Calculated properties

(001) CuCl2 surface, top Cu atom (originally bonded to 4 Cl) carrying 1 tfac (the surface has 1 Cl fewer; tfac = trifluoroacetylacetonate), A = 1.67 nm² per surface cell by r2SCAN+rVV10 (remark: a lower magnetic state may exist) → Bader charge of the Cu atom 1.12 e, total Bader charge of the ligands -0.54 e, outward displacement of the Cu atom 1.76 Å, length of the Cu atom's shortest bond to the surface 2.26 Å, number of the Cu atom's remaining bonds to the surface 3
amorphous Al2O3 on amorphous InGaZnO4, In on Al's site (charge 0; 1.4 Å into the amorphous Al2O3 from the interface; nearest its centre are In at 0.0 Å, O at 2.0 Å and O at 2.0 Å) in a stack by PBEsol on HSE06 geometries (remark: atoms' shifts narrowly missed their lab check; one small model of the interface; includes a wider rearrangement of the stack; atoms move off their sites) → initial-state Al 2p binding-energy shift caused by the defect (one atom 3.1 Å from the defect's centre, the lower in value of 2 sorts there) -0.25 eV, initial-state Al 2p binding-energy shift caused by the defect (one atom 3.1 Å from the defect's centre, the higher in value of 2 sorts there) 0.08 eV, initial-state Al 2p binding-energy shift caused by the defect (one atom 3.2 Å from the defect's centre, the lower in value of 2 sorts there) -0.07 eV, initial-state Al 2p binding-energy shift caused by the defect (one atom 3.2 Å from the defect's centre, the higher in value of 2 sorts there) 0.22 eV, initial-state Al 2p binding-energy shift caused by the defect (one atom 3.3 Å from the defect's centre, the lower in value of 2 sorts there) 0.07 eV, initial-state Al 2p binding-energy shift caused by the defect (one atom 3.3 Å from the defect's centre, the higher in value of 2 sorts there) 0.13 eV
4H-SiC, substitutional magnesium impurity at the silicon site adjacent to a missing silicon atom, both defects at cubic (k) sites of the Si sublattice, net magnetic moment 1 μB at q = -1 and 2 μB at q = -2, not the lowest-energy form but a metastable one at q = -2 by DD-r2SCAN (remark: the same atoms are lower as another defect; may be a broken-symmetry spin state; the spin is unsure; the pair isn't bound at some charges; one vibration describes it poorly; from an extrapolated curve; such barriers missed their lab check, and real ones can be far lower) → classical capture barrier from the configuration-coordinate curves (hole capture at charge -2) 2.45 eV
OsAl (Pm-3m, no. 221), free-standing 1.12 nm thick (111) film, 13 atomic layers, Al-terminated on both sides, T = 300 K, transport along [10-1] by RPBE on rescaled r2SCAN geometries (remark: not checked against measurements) → ballistic conductance per width 11.2 G₀/nm, ballistic conductance per cross-sectional area 0.765 ×10¹⁵ S/m², ratio to the bulk's ballistic conductance per area 0.574, ratio to the bulk's conductivity (at the same constant relaxation time) 0.288
beta-Ga2O3 (C2/m, no. 12), substitutional zirconium impurity at the gallium site adjacent to a missing oxygen atom, Ga site with 6 O at avg. 2.00 Å and O site with 4 Ga at avg. 2.01 Å, spin moment 1 μB for charge +2 and 0 μB for charge +1, metastable state at charges +2 and +1 by hybrid DFT (HSE06) (remark: one charge is never the lowest (negative U); the pair isn't bound at some charges; the host also self-traps holes; such barriers missed their lab check, and real ones can be far lower) → classical capture barrier from the configuration-coordinate curves (hole capture at charge +1) 0.30 eV, Marcus capture barrier (hole capture at charge +1) 0.25 eV
clean Mo(110) surface, band of the rock of CH3 bonded to N (mixed with the antisymmetric N-C stretch of CH3 bonded to N; the 4th highest in wavenumber of 4 such; one mode per cell) at the reacting site before the step NMe2* → NMe* + CH3* (earlier: NMe2 is adsorbed alone), A_cell = 1.1 nm² by rev-vdW-DF2 (remark: not checked against measurements) → infrared intensity (per cell, field normal to the surface) 0.0 km/mol
zinc blende Si0.5Ge0.5 (F-43m, no. 216), substitutional manganese impurity at the silicon site, an ordered alloy, charge -1, spin 2, about Cs symmetry, nucleus: Mn with 4 Ge at 2.46 to 2.52 Å, part of the defect and with the most spin by hybrid DFT (HSE06) (remark: not checked against measurements; may be spin-contaminated) → quadrupole coupling eQVzz/h of ⁵⁵Mn 59.9 MHz, field-gradient asymmetry η 0.06
β-phase Si3N4 (0001) surface with areal densities of 6.0 NH2/nm² and 6.0 NH/nm², loss peak (mostly the antisymmetric N-H stretch of weakly hydrogen-bonded NH2 bonded to Si) in the infrared difference spectrum (after less before, reacting groups only, field normal to the surface, 20 cm-1 line width) of the step N-H* + SiPh(OMe)3 → N-SiPh(OMe)2* + MeOH, A_cell = 1.5 nm² by r2SCAN+rVV10 (remark: not checked against measurements; the product may have lower forms) → infrared intensity lost (per cell, as that of one line of the same height) 7.4 km/mol
non-crystalline In-Ga oxide of metal composition In:Ga = 1:5, O atom (bonded to 3 Ga; 2.84 Å from the defect) at an O vacancy holding one H (charge +1; as H on metal; the missing O was bonded to 1 In and 2 Ga; nearest metals Ga at 1.9 Å, Ga at 2.1 Å, In at 2.2 Å, Ga at 3.6 Å and Ga at 3.6 Å) by HSE06 on r2SCAN geometries (remark: such values missed their lab check; a learned potential made the glass) → quadrupole coupling C_Q of ¹⁷O 6.82 MHz
SiO2(101) (α-cristobalite, 4.9 single silanols/nm²), band of the O-H stretch of OH bonded to Si (one mode per cell) at the reacting site after the step O-HfCl3* + MeNH2 → O-HfCl2(NHMe)* + HCl (earlier: HfCl4 binds at O-H and loses Cl as HCl), A_cell = 1.6 nm² by rev-vdW-DF2 (remark: the product may have lower forms) → mean length of the stretching bonds 0.972 Å
lutetium-doped ZrO2 in the polar Pca2_1 phase, Lu on 6.25% of cation sites with compensating V_O on 1.56% of O sites, film orientation (001), biaxial strain 0%, one Zr30Lu2O63 SQS, switching path: uniform, polar ↔ spacer layer swap by HSE06 on r2SCAN+rVV10 geometries (remark: not checked against measurements) → switching barrier 33.8 meV per formula unit
tetragonal (P42/nmc) ZrO2 doped with Mg on 3.12% of the cation sites, with compensating vacancies on 1.56% and uncompensated vacancies on 1.56% of the O sites, fully relaxed Zr31MgO62 supercell, one special quasi-random structure by DFT (r2SCAN) (remark: the same calculation in r2SCAN+rVV10 missed its lab check) → mean static permittivity (at fixed strain) 50.6, lowest principal static permittivity (at fixed strain) 19.6, middle principal static permittivity (at fixed strain) 65.6, highest principal static permittivity (at fixed strain) 66.6
a 6-atom Pt cluster on monolayer MoSe2, lowest form found, unreacted with the surface by rev-vdW-DF2 (remark: the same calculation in r2SCAN+rVV10 missed its lab check; the program warned about an electronic state) → energy to detach one atom as an isolated adatom 1.60 eV, binding energy per atom against free atoms (positive if bound) 3.98 eV
gas-phase ligand exchange between Pt(CH2CHCH2)2 and Si2H6 to form PtH(CH2CHCH2) and CH2CHCH2SiH2SiH3 by PBE0-D3(BJ)//ωB97X-D3(BJ) (remark: not checked against measurements) → reaction enthalpy at 298 K 109.1 kJ/mol
clean W(110) surface, band of the skeletal bend at CH bonded to two C and two W (mixed with the W-C stretch of CH bonded to two C and W; one mode per cell) at the reacting site after the step RuCp2 → Ru(C5H5)* + C5H5*, A_cell = 1.1 nm² by DFT-PBEsol (remark: such values missed their lab check in r2SCAN+rVV10; the product may have lower forms) → harmonic wavenumber 609 cm-1
amorphous oxide with a metal composition of In:Ga:Zn = 1:4:1, O atom (neighbours Ga at 1.80 Å (which has 4 O), Ga at 2.03 Å (3 O), In at 2.11 Å (5 O); 3.17 Å from the defect) at an O vacancy (charge 0; the missing O was bonded to 1 In and 3 Ga; nearest metals Ga at 1.5 Å, Ga at 2.0 Å, Ga at 2.4 Å, In at 2.5 Å and Ga at 3.2 Å), 1 eV smearing, energy calibration from the experimental ZnO peak position by r2SCAN with a full core hole (remark: not checked against measurements; a learned potential made the glass) → peak cross-section of the O K-edge absorption (1st of 3 peaks) 0.84 Mb, peak cross-section of the O K-edge absorption (2nd of 3 peaks) 1.05 Mb, peak cross-section of the O K-edge absorption (3rd of 3 peaks) 0.43 Mb